Calculations on gaseous MoO(NH2)⁺ (triplet, cation of: amidooxomolybdenum) with ωB97X-D3(BJ) yield a d(Mo–O) of 1.621 angstrom, a d(Mo–N) of 1.906 angstrom and an angle N-Mo-O of 123 degrees. With CCSD(T)//ωB97X-D3(BJ), we obtain for the gas-phase dissociative ionization e⁻ + MoO2MeCl → MoO2Cl + CH3⁺ + 2 e⁻ (remark: not checked against measurements; some of this molecule's thresholds have a large triples correction) a thermodynamic threshold energy at 0 K of 12.78 eV. Calculations on the gas-phase dissociation HfCl4(NCMe)⁺ → HfCl3(NCMe) + Cl⁺ (NCMe: acetonitrile) with ωB97M-V//ωB97X-D3(BJ) (remark: not checked against measurements) yield a dissociation energy D_0 of 8.10 eV. Calculations on an O atom (bonded to 2 Ga and 1 Zn; to 1 In, 1 Ga and 1 Zn without the defect; 3.40 Å from the defect) at an O vacancy holding one H (charge -1; as H on metal; the missing O was bonded to 1 In, 2 Ga and 1 Zn; nearest metals Zn at 1.5 Å, Ga at 1.8 Å, Ga at 2.1 Å, Zn at 2.6 Å and In at 3.6 Å) in amorphous InGaZnO_x (In/Ga/Zn molar ratio 2/3/1) with LAK on r2SCAN geometries (remark: such values missed their lab check; a learned potential made the glass; metals trap two of the electrons, and in HSE06 such forms are almost never as stable as charge +1) yield a ¹⁷O NMR quadrupolar coupling parameter C_Q of 4.71 MHz. Calculations on CH$_{3}$CHCH$_{3}$* → CH$_{3}$CHCH$_{2}$* + H* on the Si-terminated C54-TiSi$_{2}$(111) surface with r2SCAN+rVV10//rev-vdW-DF2 (remark: not checked against measurements) yield a ΔE$_{rxn}$ (species adsorbed separately) of 0.42 eV. With DFT (PBEsol), we obtain for interstitial Zr in β-Si3N4 in P63/m (in the lowest form on its migration path) (remark: not checked against measurements) a relaxation volume for q = +2, E$_{F}$ at the VBM of 4.8 Å3 and a relaxation volume (charge state +2, electron reservoir at the CBM) of 9.1 Å3. With ωB97X-D3(BJ), we obtain for gaseous BMe(OiPr)⁻ (singlet, anion of: isopropoxo(methyl)boron) a Hirshfeld charge on B of -0.36 e, a net Hirshfeld charge on the Me ligand of -0.29 e and a q$_{Hirshfeld}$(OiPr) of -0.35 e. Calculations on the gas-phase dissociation SiCl3(OtBu)⁻ → SiCl3⁻ + OtBu with ωB97M-V//ωB97X-D3(BJ) (remark: not checked against measurements) yield a dissociation energy D_0 of 2.35 eV. Calculations on the transition state of the gas-phase reaction Si(CH3)3(N(CH3)2) + cyclo[NHSiH2NHSiH2] → Si(CH3)3(NHSiH2NHSiH2N(CH3)2) (singlet path; second reactant: a molecular model of a silazane ring of two Si; surface modeled: silicon nitride) with ωB97X-D3(BJ) yield a magnitude of the imaginary wavenumber of 81 cm^-1 and a sum of Hirshfeld charges on the atoms of the first reactant of 0.11 e. Calculations on Hf$_{0.5}$Zr$_{0.5}$O$_{2}$:Zn (3.12 cat%) in the monoclinic P21/c phase with compensating V_O on 1.56% of sites (no applied stress, one SQS realization with cell contents Zr$_{16}$Hf$_{15}$ZnO$_{63}$) with HSE06 on r2SCAN+rVV10 geometries (remark: not checked against measurements) yield a highest occupied state relative to that of the ferroelectric Pca2_1 phase (anion alignment) of -0.04 eV and a conduction-band offset relative to the polar Pca21 phase (anion-aligned) of 0.19 eV. Calculations on B migration by the interstitial mechanism in diamond-cubic Ge in Fd-3m (path: the lowest for long-range travel, charge +1) with DFT (r2SCAN) yield an E$_{mig}$ of 0.57 eV. Calculations on an S atom (bonded to 3 Ir of the surface) of reacted H2S (split into S (on Ir) and 2 × H (on Ir)) on adsorbate-free Ir(111) (adsorbate coverage of 0.98 per nm²) with PBEsol ΔSCF on r2SCAN+rVV10 geometries (remark: other products may be lower) yield a S 2p3/2 binding energy (referenced to the Fermi level, calibrated to one measured line) of 162.26 eV. Calculations on the reaction SiH2Cl2* → SiH2Cl* + Cl* on Si-terminated HfSi(210) (axes b < c < a) with harmonic transition-state theory on r2SCAN+rVV10//rev-vdW-DF2 (remark: the same calculation in rev-vdW-DF2 missed its lab check on barriers; it probably has a faster way to split) yield a log10(k$_{1}$/s⁻¹), forward step, T = 200 °C of 11.0, a log10(k$_{1}$/s⁻¹), forward step, T = 300 °C of 11.3, a log10(k$_{1}$/s⁻¹), forward step, T = 400 °C of 11.5, a 300 °C reverse rate constant per site at unit coverages, log10(k/s⁻¹) of 6.2 and a reactive sticking coefficient at 300 °C (log10) of 0.0. Calculations on Si on Ta's site in rock-salt TaC in Fm-3m with RPBE (remark: not checked against measurements) yield a V$_{rel}$ of -3.3 Å3, a rate of change of formation energy with (001) in-plane biaxial tensile strain of 106 meV/% and a formation energy change per unit tensile strain under [100] uniaxial stress of 45 meV/%. With DFT (LDA), we obtain for perovskite-phase BaTiO$_{3}$ with Ca occupying 7 of the Ba sites in 8 formula units (one quasi-random cell, stress-free, space group Pm, pseudocubic axes a ≤ b ≤ c, single domain at 0 K and fixed strain) (remark: the same calculation in r2SCAN+rVV10 missed its lab check; the cell is polar, so this may be a frozen ferroelectric's response) a ⟨ε$_{s}$⟩ of 96.5, an ε$_{a}$(0) of 167, a static κ along the b axis of 56.8 and a static dielectric constant along c of 65.8. Calculations on the gas-phase dissociation SFCl → SCl + F with r2SCAN-D4//ωB97X-D3(BJ) (remark: not checked against measurements) yield a bond dissociation energy (BDE) at 0 K of 3.50 eV. Calculations on wurtzite AlN alloyed with Zn and Zr at 8.33% and 8.33% of the cation sites, respectively ((0001) layer biaxially strained by -1%, one quasi-random Al$_{40}$Zn$_{4}$Zr$_{4}$N$_{48}$ structure, one polar domain) with r2SCAN+rVV10 (remark: not checked against measurements) yield a stiffness tensor element c$_{11}$ of 373 GPa, a stiffness tensor element c$_{12}$ of 157 GPa, a stiffness tensor element c$_{13}$ of 119 GPa, a stiffness tensor element c$_{33}$ of 349 GPa and a stiffness tensor element c$_{44}$ of 99 GPa. Calculations on the initial uptake of MoCl5 after the inhibitor aniline (100 Pa; a full layer wherever it stays) on bare Mo(110) versus amorphous SiO2 with 4.1 Si-CH3 per nm² (precursor gas at 10 Pa) with transition-state theory on rev-vdW-DF2//r2SCAN+rVV10 (no better than guessing on published processes) (remark: this method missed its lab check on sticking probabilities; first steps on ideal surfaces, not a film's selectivity; one patch of a glass that a learned potential made; the limits are for a further step that takes 1 s or no time; the slab may have a lower form; this approach missed its lab check on selectivity; uptake on methylated SiO2 is rough) yield a lower limit of log10 of the uptake rate on Mo(110) over that on methylated SiO2 (250 °C) of 16.0, a lower limit of log10 of the uptake rate on Mo(110) over that on methylated SiO2 (400 °C) of 12.5, a lower limit of log10 of the uptake rate on Mo(110) over that on methylated SiO2 (550 °C) of 10.2, a upper limit of log10 of the uptake rate on Mo(110) over that on methylated SiO2 (250 °C) of 22.2, a upper limit of log10 of the uptake rate on Mo(110) over that on methylated SiO2 (400 °C) of 15.0 and a upper limit of log10 of the uptake rate on Mo(110) over that on methylated SiO2 (550 °C) of 12.4. With r2SCAN-D4//ωB97X-D3(BJ), we obtain for the electron-impact fragmentation of HfCl$_{3}$(NH$_{2}$) gas into the positive ion HfCl$_{3}$⁺ and the negative ion NH$_{2}$⁻ (remark: not checked against measurements) a thermodynamic threshold energy at 0 K of 11.74 eV. Calculations on an O vacancy with added H near the interface of amorphous SiO2 on amorphous InGaZnO4 (model 2) (0.5 Å into the amorphous InGaZnO4 from interface 2) with DFT (r2SCAN) (remark: one site in one model; the defect moves or rebonds away from this site; a lower structure may be missing; the passivant doesn't stay bonded at the defect; includes a wider rearrangement of the stack; not checked against measurements) yield a ΔE$_{pass}$ relative to H$_{2}$ molecules, E$_{F}$ at mid-gap of a-InGaZnO$_{4}$ (negative = exothermic) of -0.49 eV. Calculations on an In atom (bonded to 6 O at 2.06 to 2.35 Å) in a-InGaZnO$_{4}$ obtained at a quenching rate of 270 K ps⁻¹ (melt-quench model no. 2, without defects) with r2SCAN with semicore states (remark: such values missed their lab check, which had only other elements; a learned potential made the glass) yield a QCC C_Q for In-115 of -254 MHz. Calculations on Ni-terminated δ-Ni$_{2}$Si(100) with Ru substituted for one Si atom 3.1 Å below the surface (indexed with b < a < c) with r2SCAN+rVV10 on rescaled rev-vdW-DF2 geometries (remark: the same calculation in rev-vdW-DF2 missed its lab check on pure metals; a whole plane shifted sideways, so it may depend on the slab's size; reference state: metastable, as a structure with a displaced host atom lies lower) yield an energy change on moving the impurity to this site from an equivalent site 3.5 Å below the surface of -0.13 eV. With DFT (PBEsol), we obtain for the band of the O-H stretch of hydrogen-bonded OH bonded to two Al (the highest in wavenumber of 4 such; one mode per cell) at the reacting site before the step O-H* + O-MoF5* → (O)2MoF4* + HF (earlier: MoF6 binds at O-H and loses F as HF) on OH-terminated α-Al$_{2}$O$_{3}$(0001) with 15.3 bridging OH nm⁻² (supercell cross-section 1.4 nm²) (remark: not checked against measurements; rough, from few k-points) an absolute IR intensity A per cell (E ∥ surface, both directions summed) of 90 km/mol. Calculations on the gas-phase reaction AlHFCl⁻ → AlHF + Cl⁻ with ωB97M-V//ωB97X-D3(BJ) (remark: not checked against measurements) yield a dissociation energy D_0 of 2.19 eV. Calculations on wurtzite AlN alloyed with Zn and Si at 4.17% and 4.17% of the cation sites, respectively (0 GPa, Al$_{44}$Zn$_{2}$Si$_{2}$N$_{48}$ quasirandom supercell, single configuration, one polar domain) with DFT (PBEsol) (remark: not checked against measurements) yield a 33 component of the piezoelectric stress tensor e of 1.53 C/m², a 31 component of the piezoelectric stress tensor e of -0.62 C/m², a 15 component of the piezoelectric stress tensor e of -0.34 C/m² and an e31,f of -1.08 C/m². With harmonic transition-state theory on rev-vdW-DF2, we obtain for the reaction H2* → 2 H* on Ru(0001) precovered with 11.8 O per nm² (1.02 nm² cell) (remark: this method missed its lab check on clean surfaces' barriers; a stray imaginary mode, so a lower structure may lie near) a log10(k$_{1}$/s⁻¹), forward step, T = 200 °C of 7.5, a log10(k$_{1}$/s⁻¹), forward step, T = 300 °C of 7.8 and a log10(k$_{1}$/s⁻¹), forward step, T = 400 °C of 8.1. With CCSD(T)//PBE0-D3(BJ), we obtain for the gas-phase reaction Bi(nPr)Cl2 → BiCl2 + nPr (remark: not checked against measurements) a ΔH$_{diss}$(298 K) of the bond of 208.7 kJ mol⁻¹. Calculations on Fe_4 cluster on graphene (best structure from the search, no reaction with the substrate) with DFT (PBEsol) (remark: the same calculation in r2SCAN+rVV10 missed its lab check) yield an E$_{b}$ = [n E$_{adatom}$/slab − E$_{cluster}$/slab − (n − 1) E$_{slab}$]/n of 1.57 eV, a dissociation energy for loss of one atom as an isolated adatom of 2.55 eV, a formation energy per atom relative to the bulk metal of 2.64 eV, a per-atom atomisation energy of the adsorbed cluster into gas-phase atoms, leaving the clean slab of 3.02 eV and a splitting energy into 2-atom + 2-atom adsorbed clusters of 3.87 eV. Calculations on Cu$_{2}$Al$_{3}$ in P$\bar{3}$m1 (orientation-averaged, single crystal, diffuse surface scattering (p = 0)) with PBEsol + a Boltzmann size-effect model (remark: not checked against measurements; its bulk resistivity comes from a calculation that missed its lab check) yield an electrical resistivity as a 5 nm thin film at 295 K of 19.5 uOhm cm, an electrical resistivity as a 10 nm thin film at 295 K of 13.8 uOhm cm, an electrical resistivity as a 20 nm thin film at 295 K of 10.6 uOhm cm and an electrical resistivity as a 50 nm thin film at 295 K of 8.54 uOhm cm. With DFT (r2SCAN), we obtain for a nearest-neighbor P$_{\mathrm{Si}}$–F$_{\mathrm{C}}$ pair in 4H-carborundum (4H polytype, +2 charge state, at the C site with 4 Si neighbors at 1.89 Å and the Si site with 4 C neighbors at 1.89–1.90 Å) a Q_C (Bader, single atom at r = 3.1 Å from the defect centre) of -2.71 e, a Q_C (Bader, single atom at r = 3.3 Å from the defect centre) of -2.72 e, a Q_Si (Bader, single atom at r = 3.4 Å from the defect centre) of 2.73 e, an average Bader charge of 3 C atoms 3.7 Å from the defect center of -2.72 e, a Q_Si (Bader, single atom at r = 4.0 Å from the defect centre) of 2.75 e and a Q_Si (Bader, single atom at r = 4.2 Å from the defect centre) of 2.74 e. Calculations on a single Ni-for-Al substitution 4.2 Å deep in the Al/Ni-terminated NiAl(110) slab with rev-vdW-DF2 (remark: this method missed its lab check on pure metals) yield an energy change on replacing one Al with Ni (solid Al and ferromagnetic solid Ni reservoirs) of 1.08 eV. With binary-encounter-Bethe (BEB) theory on Hartree-Fock orbitals with an ωB97M-V threshold, we obtain for gaseous GaOF (name: fluorooxogallium) (remark: not checked against measurements) a Maxwellian-averaged ionization rate coefficient at an electron temperature of 2 eV of 1.1e-16 m³/s, a Maxwellian-averaged ionization rate coefficient at an electron temperature of 3 eV of 9.3e-16 m³/s, a Maxwellian-averaged ionization rate coefficient at an electron temperature of 5 eV of 6.2e-15 m³/s and a Maxwellian-averaged ionization rate coefficient at an electron temperature of 10 eV of 3.3e-14 m³/s.